First-principles data

Formula & Case & Functional & Remark & Result \\
\hline
an O vacancy with added N near the interface of amorphous Al2O3 on amorphous InGaZnO4 & 1.2 Å into the amorphous Al2O3 from interface 1 & DFT-HSE06 & one site in one model; this method missed its lab check & Fermi-contact term A$_{iso}$ for N-14, atom of highest spin density, q = +4 31.8 MHz \\
O-deficient site (V_O) with added N close to the a-HfO$_2$/a-InGa$_3$Zn$_2$O$_8$ interface & 0.1 Å from interface 2 on the amorphous HfO$_2$ side & DFT-HSE06 & one site in one model; this method missed its lab check & Fermi-contact term A$_{iso}$ for N-14, atom of highest spin density, q = 0 24.6 MHz \\
O vacancy with added N near the amorphous SiO$_2$/amorphous InGaZnO$_4$ interface (model 2) & 0.5 Å from interface 2 on the amorphous SiO$_2$ side & DFT-HSE06 & one site in one model; this method missed its lab check & Fermi-contact term A$_{iso}$ for N-14, atom of highest spin density, q = +2 33.3 MHz \\
a Ga vacancy near the interface of Al2O3 on GaN(0001) & 6.1 Å into the GaN from interface 1, the Ga face, (0001), of GaN against Al2O3, at a site bonded to 4 N & DFT-HSE06 & one site in one model; this method missed its lab check & Fermi-contact term A$_{iso}$ for N-14, atom of highest spin density, q = 0 12.5 MHz \\